Relaxed structures from a DFT study of Ge on Si's site at the C core of the basal 90° Shockley partial in SiC (P63mc)

They can include metastable forms and reference structures, such as a clean host or a free molecule. Learned potentials proposed many of the starting structures, and made any amorphous part.

The defect in the dipole's cell (C448GeSi447, charge -2), relaxed in r2SCAN:
896
Lattice="19.5527 -20.1928 -1.5565 17.7566 20.1928 1.5522 0 0 12.3107" pbc="T T T"
C 8.89 -5.505 -0.065
C 17.577 -17.966 -0.013
Si 19.369 -17.34 -0.005
C 19.457 -15.447 -0.009
Si 15.945 -14.797 -0.009
Si 21.245 -14.826 -0.01
C 15.976 -12.905 -0.01
C 21.291 -12.92 -0.011
Si 14.212 -12.278 -0.011
Si 19.519 -12.289 -0.01
Si 24.856 -12.307 -0.018
C 14.207 -10.403 -0.012
C 19.523 -10.395 -0.011
C 24.866 -10.394 -0.013
Si 12.432 -9.793 -0.014
Si 17.746 -9.767 -0.011
Si 23.085 -9.753 -0.011
Si 28.432 -9.758 -0.015
C 12.413 -7.918 -0.02
C 17.721 -7.873 -0.011
C 23.076 -7.842 -0.009
C 28.441 -7.83 -0.008
Si 8.884 -7.354 -0.036
Si 14.173 -7.286 -0.013
Si 19.491 -7.241 -0.009
Si 24.857 -7.196 -0.009
Si 30.233 -7.204 -0.016
C 14.133 -5.409 -0.011
C 19.438 -5.35 -0.008
C 24.83 -5.284 -0.003
C 30.26 -5.289 -0.02
Si 10.648 -4.89 -0.021
Si 5.406 -4.812 -0.022
Si 15.878 -4.749 -0.008
Si 21.203 -4.705 -0.009
Si 32.08 -4.689 -0.011
Si 26.62 -4.616 0.031
C 10.661 -3.061 -0.013
C 5.487 -2.927 -0.019
C 15.78 -2.859 -0.001
C 21.089 -2.81 -0.011
C 32.162 -2.785 -0.015
Si 13.996 -2.256 0.001
Si 3.786 -2.234 0.011
Si 19.27 -2.197 -0.006
Si 24.645 -2.114 0.013
Si 30.374 -2.107 -0.027
C 13.797 -0.368 0.02
C 19.056 -0.312 -0.003
C 36.008 -0.306 -0.004
C 26.566 -2.685 0.09
C 4.05 -0.345 0.073
Si 5.928 0.249 0.129
Si 12.006 0.226 0.064
Si 27.168 0.537 0.37
Ge 9.391 0.218 1.181
C 8.073 -3.02 1.354
Si 25.079 0.533 1.404
C 8.948 2.174 1.423
C 20.229 -17.98 1.534
Si 22.033 -17.363 1.537
C 22.12 -15.464 1.531
C 16.809 -15.432 1.528
Si 18.587 -14.813 1.528
Si 23.92 -14.848 1.525
C 13.33 -12.883 1.529
C 18.631 -12.912 1.529
C 23.96 -12.935 1.523
Si 16.864 -12.284 1.528
Si 22.184 -12.294 1.527
C 11.551 -10.411 1.526
C 16.863 -10.399 1.527
C 22.193 -10.391 1.528
C 27.54 -10.405 1.524
Si 9.775 -9.809 1.523
Si 15.088 -9.779 1.527
Si 20.411 -9.761 1.528
Si 25.76 -9.752 1.526
C 9.765 -7.944 1.511
C 15.064 -7.895 1.525
C 20.392 -7.86 1.529
C 25.761 -7.829 1.53
Si 11.531 -7.327 1.525
Si 16.826 -7.258 1.529
Si 22.168 -7.224 1.529
Si 27.548 -7.186 1.535
C 6.257 -5.455 1.515
C 11.511 -5.466 1.528
C 16.774 -5.372 1.531
C 22.12 -5.329 1.531
C 27.556 -5.267 1.547
Si 8.03 -4.872 1.454
Si 13.247 -4.791 1.528
Si 18.529 -4.726 1.531
Si 23.894 -4.674 1.534
Si 29.383 -4.656 1.533
C 2.885 -2.871 1.542
C 13.178 -2.904 1.54
C 18.417 -2.833 1.534
C 23.778 -2.78 1.536
C 29.453 -2.76 1.534
Si 6.366 -2.358 1.526
Si 11.408 -2.321 1.524
Si 16.615 -2.217 1.54
Si 21.942 -2.173 1.533
Si 33.116 -2.173 1.529
C 21.692 -0.291 1.53
C 33.36 -0.284 1.502
Si 19.893 0.329 1.54
Si 35.158 0.338 1.524
Si 29.927 0.397 1.526
C 14.377 2.177 1.549
C 19.721 2.222 1.541
Si 5.173 2.799 1.545
Si 10.746 2.775 1.519
Si 16.149 2.821 1.545
Si 21.466 2.865 1.54
Si 31.858 2.891 1.542
C 5.248 4.702 1.538
C 10.691 4.673 1.531
C 16.066 4.713 1.542
C 21.396 4.751 1.545
C 31.924 4.779 1.544
Si 7.052 5.316 1.512
Si 12.469 5.322 1.539
Si 17.836 5.355 1.543
Si 28.429 5.454 1.548
C 7.082 7.237 1.528
C 12.447 7.231 1.541
C 17.798 7.251 1.543
C 23.119 7.283 1.547
C 28.429 7.321 1.543
Si 10.656 7.857 1.539
Si 16.013 7.87 1.543
Si 21.342 7.887 1.545
Si 26.654 7.913 1.548
C 10.658 9.775 1.543
C 16.007 9.764 1.544
C 21.329 9.765 1.543
C 26.645 9.775 1.538
Si 14.228 10.403 1.544
Si 19.558 10.396 1.544
Si 24.869 10.382 1.54
C 24.866 12.25 1.535
C 14.251 12.308 1.547
C 19.571 12.286 1.545
Si 16.039 12.93 1.547
Si 21.346 12.899 1.542
C 16.095 14.822 1.55
C 21.388 14.779 1.543
Si 27.66 -2.091 1.607
C 11.214 -0.443 1.587
C 1.339 -0.317 1.552
C 16.395 -0.331 1.557
Si 3.145 0.307 1.572
Si 14.574 0.284 1.581
C 3.349 2.195 1.553
C 30.082 2.289 1.558
C 24.908 2.386 1.551
Si 26.662 2.99 1.602
C 26.665 4.846 1.574
Si 23.147 5.403 1.551
Si 17.889 15.45 1.55
C 18.002 17.344 1.556
Si 16.253 17.996 1.554
C 28.155 -0.239 1.737
C 6.724 -0.527 1.774
C 8.231 -0.539 2.508
Si 8.801 -2.359 2.907
Si 8.883 -7.34 3.044
C 8.877 -5.479 3.018
Si 10.618 -4.831 3.048
Si 24.685 -2.118 3.045
C 30.818 -0.25 3.015
C 24.408 -0.235 3.002
Si 22.554 0.36 3.05
Si 7.927 2.74 2.984
C 7.95 4.657 3.032
C 17.573 -17.966 3.067
Si 19.363 -17.343 3.068
C 19.455 -15.447 3.069
Si 15.953 -14.787 3.067
Si 21.243 -14.822 3.069
C 15.983 -12.899 3.068
C 21.29 -12.918 3.066
Si 14.214 -12.281 3.069
Si 19.518 -12.289 3.068
Si 24.858 -12.309 3.06
C 14.209 -10.406 3.067
C 19.523 -10.394 3.067
C 24.868 -10.395 3.065
Si 12.435 -9.797 3.064
Si 17.745 -9.768 3.067
Si 23.085 -9.755 3.067
Si 28.432 -9.758 3.065
C 12.419 -7.928 3.059
C 17.72 -7.874 3.067
C 23.076 -7.843 3.068
C 28.441 -7.83 3.074
Si 14.175 -7.286 3.063
Si 19.49 -7.242 3.068
Si 24.858 -7.197 3.069
Si 30.233 -7.205 3.075
C 14.136 -5.409 3.064
C 19.437 -5.352 3.07
C 24.832 -5.288 3.07
C 30.262 -5.29 3.084
Si 5.407 -4.818 3.066
Si 15.877 -4.747 3.07
Si 21.201 -4.706 3.07
Si 32.086 -4.697 3.075
Si 26.622 -4.619 3.076
C 5.492 -2.943 3.075
C 10.573 -2.937 3.053
C 15.776 -2.855 3.077
C 21.083 -2.815 3.071
C 32.18 -2.804 3.079
C 26.573 -2.688 3.079
Si 3.78 -2.245 3.083
Si 13.986 -2.248 3.084
Si 19.267 -2.198 3.074
Si 30.411 -2.111 3.071
C 3.961 -0.35 3.116
C 13.709 -0.367 3.141
C 19.046 -0.314 3.072
C 35.996 -0.303 3.076
Si 0.499 0.325 3.096
Si 17.247 0.312 3.085
Si 32.562 0.362 3.051
C 6.059 2.137 3.073
C 11.655 2.12 3.084
C 17.066 2.206 3.081
C 22.351 2.248 3.081
C 32.709 2.255 3.076
C 27.524 2.376 3.148
Si 13.447 2.782 3.088
Si 18.822 2.843 3.078
Si 24.069 2.929 3.101
Si 34.487 2.871 3.079
Si 29.277 2.995 3.092
C 13.375 4.682 3.08
C 18.74 4.731 3.081
C 24.03 4.802 3.1
C 29.302 4.849 3.083
Si 9.756 5.284 3.066
Si 15.155 5.335 3.083
Si 20.5 5.373 3.082
Si 25.784 5.442 3.107
Si 31.075 5.433 3.083
C 9.761 7.213 3.077
C 15.123 7.239 3.082
C 20.463 7.263 3.083
C 25.771 7.31 3.091
Si 7.979 7.867 3.071
Si 13.334 7.862 3.083
Si 18.683 7.878 3.082
Si 23.996 7.902 3.086
Si 29.315 7.916 3.083
C 13.332 9.768 3.084
C 18.672 9.765 3.082
C 23.984 9.769 3.08
Si 11.552 10.421 3.082
Si 16.898 10.399 3.083
Si 22.212 10.39 3.081
C 11.568 12.343 3.086
C 16.918 12.297 3.085
C 22.217 12.27 3.08
Si 18.698 12.919 3.085
Si 23.991 12.869 3.073
Si 13.365 12.952 3.084
C 13.411 14.85 3.086
C 18.752 14.806 3.087
Si 20.537 15.429 3.085
Si 15.22 15.467 3.088
C 15.326 17.363 3.09
Si 18.907 17.983 3.096
Si 5.747 0.247 3.155
Si 11.831 0.219 3.184
Si 27.877 0.563 3.444
Si 8.319 0.222 4.307
C 8.053 -3.01 4.497
Si 29.968 0.538 4.473
C 8.787 2.087 4.506
C 20.226 -17.977 4.609
Si 22.034 -17.355 4.615
C 22.12 -15.461 4.606
C 16.807 -15.435 4.607
Si 23.917 -14.85 4.599
Si 18.589 -14.81 4.609
C 13.327 -12.891 4.608
C 18.63 -12.912 4.607
C 23.96 -12.935 4.6
Si 16.864 -12.283 4.608
Si 22.184 -12.295 4.604
C 11.552 -10.412 4.603
C 16.862 -10.397 4.607
C 22.193 -10.392 4.606
C 27.54 -10.406 4.601
Si 9.776 -9.81 4.598
Si 15.088 -9.777 4.605
Si 20.411 -9.761 4.606
Si 25.761 -9.751 4.604
C 9.766 -7.946 4.583
C 15.063 -7.892 4.604
C 20.393 -7.859 4.607
C 25.761 -7.827 4.608
Si 11.53 -7.323 4.589
Si 16.825 -7.257 4.606
Si 22.17 -7.221 4.607
Si 27.544 -7.177 4.613
C 6.256 -5.464 4.598
C 11.508 -5.459 4.581
C 16.774 -5.371 4.608
C 22.126 -5.324 4.608
C 27.535 -5.244 4.625
Si 8.019 -4.868 4.556
Si 13.25 -4.799 4.602
Si 18.529 -4.726 4.61
Si 23.905 -4.668 4.607
Si 29.339 -4.605 4.61
C 2.887 -2.867 4.622
C 13.183 -2.919 4.611
C 18.415 -2.833 4.613
C 23.812 -2.765 4.599
C 29.338 -2.633 4.606
Si 11.415 -2.363 4.623
Si 6.371 -2.296 4.611
Si 16.616 -2.216 4.617
Si 21.953 -2.171 4.603
Si 33.125 -2.173 4.61
C 1.353 -0.318 4.644
C 16.408 -0.331 4.624
C 21.692 -0.292 4.58
C 33.357 -0.283 4.608
Si 14.599 0.287 4.64
Si 19.892 0.328 4.602
Si 35.157 0.34 4.62
Si 25.117 0.389 4.601
C 3.361 2.191 4.638
C 14.393 2.181 4.622
C 19.716 2.221 4.616
C 24.954 2.287 4.632
C 30.14 2.388 4.62
Si 10.674 2.686 4.597
Si 5.193 2.788 4.635
Si 16.157 2.825 4.621
Si 21.46 2.865 4.617
Si 31.893 2.935 4.619
C 10.653 4.622 4.611
C 5.255 4.693 4.618
C 16.071 4.715 4.619
C 21.392 4.752 4.621
C 26.664 4.834 4.649
C 31.942 4.808 4.62
Si 7.059 5.301 4.591
Si 12.449 5.297 4.617
Si 17.839 5.356 4.62
Si 23.141 5.415 4.627
Si 28.429 5.445 4.632
C 7.084 7.229 4.608
C 12.438 7.217 4.618
C 17.8 7.252 4.621
C 23.115 7.29 4.624
C 28.429 7.315 4.624
Si 10.653 7.857 4.616
Si 16.014 7.87 4.621
Si 21.34 7.89 4.622
Si 26.655 7.912 4.627
C 10.658 9.775 4.62
C 16.007 9.765 4.622
C 21.327 9.767 4.62
C 26.645 9.774 4.616
Si 14.229 10.405 4.622
Si 19.557 10.396 4.621
Si 24.87 10.384 4.617
C 14.25 12.311 4.624
C 19.57 12.285 4.623
C 24.867 12.254 4.612
Si 16.039 12.931 4.624
Si 21.345 12.898 4.62
C 16.094 14.823 4.626
C 21.387 14.777 4.622
Si 17.889 15.452 4.627
C 18.001 17.348 4.634
Si 16.25 17.997 4.631
Si 27.382 -2.064 4.674
C 6.578 -0.401 4.698
Si 3.167 0.302 4.67
Si 26.668 2.972 4.675
C 11.024 -0.534 4.831
C 26.891 -0.232 4.798
C 9.479 -0.552 5.509
Si 8.973 -2.384 5.968
C 17.577 -17.966 6.142
C 19.457 -15.447 6.146
Si 15.945 -14.797 6.146
Si 21.244 -14.826 6.145
C 15.976 -12.905 6.145
C 21.291 -12.919 6.145
Si 14.212 -12.278 6.145
Si 19.519 -12.289 6.145
Si 24.857 -12.308 6.138
C 14.207 -10.403 6.143
C 19.523 -10.395 6.145
C 24.867 -10.395 6.142
Si 12.432 -9.792 6.141
Si 17.746 -9.767 6.145
Si 23.085 -9.754 6.144
Si 28.432 -9.758 6.141
C 12.412 -7.918 6.135
C 17.721 -7.873 6.145
C 23.076 -7.842 6.146
C 28.441 -7.83 6.147
Si 8.884 -7.354 6.12
Si 14.173 -7.284 6.142
Si 19.491 -7.241 6.146
Si 24.857 -7.196 6.147
Si 30.233 -7.204 6.14
C 8.89 -5.505 6.092
C 14.132 -5.406 6.145
C 19.438 -5.35 6.147
C 30.26 -5.289 6.136
Si 10.645 -4.887 6.135
Si 5.406 -4.811 6.135
Si 15.877 -4.748 6.148
Si 21.203 -4.705 6.146
Si 32.08 -4.689 6.145
C 10.652 -3.055 6.144
C 5.485 -2.927 6.138
C 21.089 -2.81 6.144
C 32.162 -2.785 6.14
Si 19.27 -2.197 6.149
Si 30.374 -2.107 6.128
C 24.232 -0.26 6.104
C 30.639 -0.217 6.08
Si 22.489 0.351 6.129
Si 32.497 0.373 6.128
C 11.683 2.123 6.141
Si 7.942 2.725 6.095
C 7.955 4.649 6.128
Si 9.757 5.285 6.146
Si 7.98 7.866 6.149
Si 19.369 -17.34 6.15
C 24.83 -5.284 6.152
Si 26.62 -4.616 6.186
C 15.776 -2.857 6.155
C 26.566 -2.685 6.246
Si 13.991 -2.253 6.156
Si 3.784 -2.234 6.168
Si 24.645 -2.114 6.168
C 13.784 -0.365 6.18
C 4.043 -0.345 6.23
C 19.057 -0.312 6.153
C 36.008 -0.306 6.152
Si 11.988 0.23 6.223
Si 0.492 0.327 6.168
Si 17.243 0.311 6.165
C 6.093 2.143 6.187
C 17.064 2.204 6.162
C 22.342 2.248 6.152
C 32.697 2.255 6.156
C 27.514 2.354 6.226
Si 13.46 2.795 6.152
Si 18.822 2.841 6.158
Si 24.063 2.933 6.154
Si 29.271 2.946 6.176
Si 34.48 2.864 6.157
C 13.381 4.689 6.155
C 18.74 4.73 6.159
C 24.028 4.804 6.159
C 29.294 4.82 6.169
Si 15.158 5.338 6.157
Si 20.5 5.372 6.161
Si 25.785 5.441 6.181
Si 31.067 5.42 6.16
C 9.762 7.213 6.153
C 15.125 7.24 6.159
C 20.463 7.262 6.161
C 25.771 7.309 6.168
Si 13.334 7.86 6.156
Si 18.683 7.878 6.161
Si 23.996 7.902 6.163
Si 29.315 7.917 6.16
C 13.333 9.765 6.159
C 18.672 9.765 6.161
C 23.984 9.769 6.157
Si 11.554 10.416 6.16
Si 16.897 10.399 6.161
Si 22.212 10.39 6.159
C 11.573 12.332 6.163
C 16.918 12.297 6.163
C 22.217 12.269 6.158
Si 13.367 12.949 6.165
Si 18.698 12.919 6.162
Si 23.991 12.865 6.153
C 13.416 14.847 6.168
C 18.752 14.807 6.165
Si 20.537 15.431 6.164
Si 15.223 15.466 6.167
C 15.332 17.362 6.17
Si 18.909 17.982 6.177
Si 5.919 0.249 6.286
Si 27.168 0.537 6.526
Si 9.401 0.209 7.352
C 8.069 -3.027 7.516
Si 8.029 -4.876 7.611
Si 25.079 0.533 7.559
C 8.963 2.099 7.57
C 20.228 -17.98 7.69
Si 22.033 -17.363 7.692
C 22.12 -15.464 7.686
C 16.808 -15.432 7.684
Si 18.587 -14.813 7.683
Si 23.92 -14.848 7.68
C 13.33 -12.884 7.684
C 18.63 -12.912 7.684
C 23.96 -12.935 7.678
Si 16.863 -12.284 7.683
Si 22.184 -12.294 7.682
C 11.551 -10.412 7.681
C 16.863 -10.398 7.683
C 22.193 -10.391 7.683
C 27.54 -10.405 7.679
Si 9.775 -9.809 7.678
Si 15.088 -9.779 7.682
Si 20.411 -9.761 7.684
Si 25.76 -9.752 7.681
C 9.766 -7.945 7.665
C 15.064 -7.895 7.68
C 20.392 -7.861 7.685
C 25.761 -7.829 7.685
Si 11.531 -7.326 7.68
Si 16.826 -7.257 7.683
Si 22.168 -7.225 7.684
Si 27.548 -7.186 7.69
C 6.256 -5.457 7.671
C 11.51 -5.465 7.682
C 16.774 -5.372 7.686
C 22.12 -5.329 7.686
C 27.556 -5.267 7.702
Si 13.244 -4.787 7.683
Si 18.529 -4.726 7.686
Si 23.894 -4.674 7.689
Si 29.383 -4.656 7.689
C 2.884 -2.872 7.698
C 13.17 -2.897 7.695
C 18.417 -2.833 7.689
C 23.778 -2.78 7.691
C 29.453 -2.76 7.69
Si 6.368 -2.356 7.681
Si 11.397 -2.31 7.679
Si 16.615 -2.216 7.695
Si 21.942 -2.173 7.688
Si 33.116 -2.173 7.684
C 11.153 -0.421 7.744
C 1.338 -0.317 7.709
C 16.394 -0.331 7.712
C 21.692 -0.291 7.686
C 33.36 -0.284 7.658
Si 3.144 0.307 7.729
Si 14.572 0.285 7.736
Si 19.894 0.329 7.695
Si 35.158 0.338 7.68
Si 29.927 0.397 7.681
C 3.349 2.195 7.709
C 14.378 2.178 7.704
C 19.721 2.222 7.697
C 30.082 2.289 7.713
C 24.908 2.386 7.706
Si 5.174 2.798 7.7
Si 10.746 2.76 7.672
Si 16.149 2.822 7.7
Si 21.466 2.865 7.695
Si 31.858 2.891 7.698
C 5.248 4.701 7.694
C 10.687 4.663 7.686
C 16.066 4.713 7.698
C 21.396 4.751 7.7
C 26.665 4.846 7.729
C 31.924 4.779 7.699
Si 7.054 5.311 7.667
Si 12.467 5.316 7.694
Si 17.836 5.355 7.698
Si 23.148 5.404 7.706
Si 28.429 5.454 7.703
C 7.083 7.234 7.683
C 12.446 7.228 7.697
C 17.798 7.251 7.699
C 23.119 7.283 7.703
C 28.429 7.321 7.699
Si 10.655 7.856 7.694
Si 16.013 7.87 7.699
Si 21.342 7.887 7.7
Si 26.654 7.913 7.704
C 10.658 9.774 7.698
C 16.007 9.764 7.7
C 21.329 9.765 7.698
C 26.645 9.775 7.693
Si 14.228 10.403 7.7
Si 19.558 10.396 7.699
Si 24.869 10.382 7.695
C 24.866 12.249 7.69
C 14.251 12.308 7.702
C 19.571 12.286 7.7
Si 16.039 12.93 7.702
Si 21.346 12.899 7.698
C 16.094 14.822 7.705
C 21.387 14.779 7.699
Si 17.889 15.45 7.705
C 18.001 17.344 7.712
Si 16.253 17.996 7.709
Si 27.66 -2.091 7.763
Si 26.662 2.99 7.758
C 6.736 -0.521 7.914
C 28.155 -0.239 7.892
C 8.265 -0.524 8.616
Si 8.806 -2.354 9.059
Si 7.936 2.726 9.13
C 17.573 -17.966 9.222
Si 19.363 -17.342 9.224
C 19.454 -15.447 9.224
Si 15.953 -14.787 9.223
Si 21.243 -14.822 9.224
C 15.983 -12.899 9.224
C 21.29 -12.918 9.221
Si 14.214 -12.281 9.224
Si 19.518 -12.289 9.223
Si 24.858 -12.308 9.215
C 14.209 -10.406 9.222
C 19.523 -10.394 9.223
C 24.867 -10.395 9.22
Si 12.435 -9.797 9.219
Si 17.745 -9.768 9.222
Si 23.085 -9.755 9.222
Si 28.432 -9.757 9.22
C 12.419 -7.928 9.213
C 17.72 -7.874 9.222
C 23.076 -7.843 9.223
C 28.441 -7.83 9.229
Si 8.884 -7.342 9.199
Si 14.175 -7.286 9.217
Si 19.49 -7.242 9.223
Si 24.858 -7.197 9.225
Si 30.233 -7.205 9.231
C 8.879 -5.483 9.173
C 14.136 -5.409 9.217
C 19.437 -5.352 9.225
C 24.832 -5.288 9.225
C 30.262 -5.29 9.24
Si 5.407 -4.818 9.22
Si 10.618 -4.832 9.203
Si 15.877 -4.747 9.224
Si 21.202 -4.706 9.225
Si 32.086 -4.697 9.23
Si 26.622 -4.619 9.231
C 5.493 -2.941 9.228
C 10.575 -2.938 9.209
C 15.776 -2.854 9.231
C 21.084 -2.815 9.226
C 32.18 -2.804 9.235
C 26.573 -2.688 9.235
Si 3.781 -2.245 9.238
Si 13.986 -2.248 9.237
Si 19.268 -2.198 9.229
Si 24.685 -2.118 9.2
Si 30.411 -2.111 9.226
C 19.047 -0.314 9.227
C 30.818 -0.25 9.171
C 35.996 -0.303 9.232
C 24.408 -0.235 9.157
Si 17.248 0.312 9.239
Si 22.554 0.36 9.205
Si 32.562 0.362 9.207
C 6.063 2.134 9.226
C 11.658 2.119 9.241
C 17.066 2.206 9.236
C 22.351 2.248 9.236
C 32.709 2.255 9.232
Si 13.448 2.782 9.244
Si 18.822 2.844 9.234
Si 34.487 2.871 9.234
Si 29.277 2.995 9.247
C 7.954 4.647 9.184
C 13.375 4.682 9.236
C 18.74 4.731 9.236
C 29.302 4.849 9.238
Si 9.756 5.28 9.221
Si 15.155 5.335 9.238
Si 20.5 5.373 9.238
Si 31.075 5.433 9.238
C 9.761 7.21 9.232
C 15.123 7.239 9.238
C 20.463 7.263 9.238
C 25.771 7.31 9.247
Si 7.98 7.867 9.226
Si 13.333 7.861 9.238
Si 18.683 7.878 9.237
Si 23.996 7.902 9.241
Si 29.315 7.916 9.238
C 13.332 9.767 9.239
C 18.672 9.765 9.238
C 23.984 9.769 9.235
Si 11.552 10.421 9.237
Si 16.898 10.399 9.238
Si 22.212 10.39 9.237
C 11.568 12.343 9.241
C 16.918 12.296 9.24
C 22.217 12.269 9.236
Si 18.698 12.919 9.24
Si 23.99 12.868 9.229
Si 13.365 12.952 9.24
C 13.411 14.85 9.241
C 18.752 14.806 9.243
Si 20.536 15.429 9.241
Si 15.22 15.467 9.243
C 15.326 17.363 9.245
C 3.968 -0.351 9.27
C 13.705 -0.367 9.291
Si 5.758 0.244 9.304
Si 11.827 0.218 9.336
Si 0.499 0.325 9.252
C 27.524 2.376 9.304
Si 24.069 2.929 9.256
C 24.03 4.802 9.256
Si 25.784 5.442 9.262
Si 18.907 17.983 9.251
Si 27.877 0.563 9.599
Si 8.333 0.218 10.43
C 8.052 -3.016 10.643
Si 29.967 0.537 10.628
C 9.767 -7.947 10.738
Si 11.53 -7.325 10.743
C 11.51 -5.461 10.735
Si 8.018 -4.872 10.708
C 21.692 -0.292 10.735
C 8.79 2.084 10.663
Si 7.059 5.302 10.741
C 20.227 -17.977 10.764
Si 22.035 -17.355 10.77
C 22.12 -15.461 10.761
C 16.807 -15.435 10.763
Si 18.589 -14.81 10.764
Si 23.918 -14.85 10.753
C 13.327 -12.891 10.763
C 18.63 -12.912 10.762
C 23.96 -12.935 10.754
Si 16.864 -12.283 10.763
Si 22.184 -12.295 10.759
C 11.552 -10.412 10.758
C 16.862 -10.397 10.762
C 22.193 -10.392 10.761
C 27.539 -10.405 10.756
Si 9.776 -9.81 10.754
Si 15.088 -9.777 10.76
Si 20.411 -9.761 10.761
Si 25.76 -9.75 10.759
C 15.063 -7.892 10.758
C 20.393 -7.859 10.762
C 25.76 -7.827 10.763
Si 16.825 -7.257 10.761
Si 22.17 -7.221 10.763
Si 27.544 -7.177 10.768
C 6.255 -5.465 10.752
C 16.774 -5.372 10.763
C 22.126 -5.324 10.764
C 27.535 -5.244 10.781
Si 13.253 -4.802 10.757
Si 18.529 -4.726 10.764
Si 23.905 -4.667 10.762
Si 29.339 -4.605 10.765
C 2.887 -2.867 10.778
C 13.192 -2.923 10.765
C 18.416 -2.834 10.767
C 23.812 -2.765 10.755
C 29.338 -2.633 10.762
Si 11.428 -2.37 10.776
Si 6.374 -2.298 10.764
Si 16.617 -2.217 10.77
Si 21.953 -2.172 10.758
Si 33.125 -2.173 10.765
Si 27.382 -2.064 10.829
C 6.595 -0.403 10.848
C 1.356 -0.318 10.799
C 16.41 -0.331 10.776
C 33.357 -0.283 10.763
Si 3.172 0.302 10.824
Si 14.601 0.287 10.79
Si 19.892 0.328 10.757
Si 35.157 0.34 10.775
Si 25.116 0.388 10.756
C 3.362 2.191 10.792
C 14.393 2.181 10.778
C 19.716 2.221 10.771
C 24.954 2.287 10.788
C 30.14 2.388 10.776
Si 10.676 2.685 10.754
Si 5.194 2.787 10.788
Si 16.157 2.825 10.776
Si 21.46 2.865 10.772
Si 31.893 2.935 10.775
Si 26.668 2.971 10.83
C 10.653 4.621 10.767
C 5.255 4.692 10.772
C 16.071 4.715 10.775
C 21.392 4.752 10.776
C 26.664 4.834 10.805
C 31.942 4.808 10.775
Si 12.449 5.297 10.773
Si 17.839 5.356 10.775
Si 23.141 5.415 10.782
Si 28.43 5.445 10.787
C 7.084 7.229 10.76
C 12.438 7.217 10.774
C 17.8 7.252 10.776
C 23.115 7.29 10.78
C 28.429 7.315 10.779
Si 10.654 7.857 10.771
Si 16.014 7.87 10.776
Si 21.34 7.89 10.777
Si 26.655 7.912 10.782
C 10.658 9.775 10.775
C 16.007 9.765 10.777
C 21.327 9.766 10.776
C 26.645 9.773 10.771
Si 14.229 10.405 10.777
Si 19.557 10.396 10.777
Si 24.87 10.383 10.772
C 14.25 12.311 10.779
C 19.57 12.285 10.778
C 24.867 12.253 10.767
Si 16.039 12.931 10.779
Si 21.345 12.898 10.776
C 16.094 14.823 10.782
C 21.387 14.777 10.777
Si 17.889 15.452 10.783
C 18 17.348 10.789
Si 16.249 17.997 10.786
C 11.04 -0.541 10.977
C 26.891 -0.232 10.954
C 9.508 -0.593 11.58
Si 8.982 -2.395 12.105
C 30.639 -0.217 12.236
Si 7.935 2.742 12.243
C 24.231 -0.26 12.259
Si 0.493 0.327 12.323
Si 17.243 0.31 12.32
Si 22.488 0.351 12.285
Si 32.497 0.373 12.283
C 6.094 2.144 12.341
C 11.68 2.12 12.3
C 17.064 2.204 12.317
C 22.342 2.248 12.307
C 32.697 2.255 12.311
Si 13.459 2.795 12.308
Si 18.822 2.84 12.314
Si 24.063 2.933 12.31
Si 29.271 2.946 12.331
Si 34.48 2.864 12.313
C 7.952 4.66 12.279
C 13.381 4.69 12.311
C 18.74 4.729 12.315
C 24.028 4.804 12.314
C 29.294 4.82 12.324
Si 9.757 5.29 12.3
Si 15.158 5.338 12.312
Si 20.5 5.372 12.316
Si 25.785 5.441 12.337
Si 31.067 5.42 12.316
C 9.762 7.216 12.308
C 15.125 7.24 12.314
C 20.463 7.262 12.316
C 25.771 7.309 12.323
Si 7.98 7.867 12.303
Si 13.335 7.861 12.311
Si 18.683 7.878 12.316
Si 23.996 7.902 12.319
Si 29.315 7.917 12.316
C 13.334 9.766 12.314
C 18.672 9.765 12.316
C 23.984 9.769 12.312
Si 11.554 10.416 12.315
Si 16.897 10.399 12.316
Si 22.211 10.389 12.314
C 11.573 12.333 12.319
C 16.918 12.297 12.318
C 22.216 12.268 12.313
Si 13.368 12.949 12.32
Si 18.698 12.919 12.317
Si 23.99 12.864 12.308
C 13.416 14.847 12.323
C 18.752 14.807 12.32
Si 20.537 15.431 12.319
Si 15.223 15.466 12.322
C 15.332 17.362 12.326
Si 18.909 17.982 12.332
C 27.514 2.354 12.382
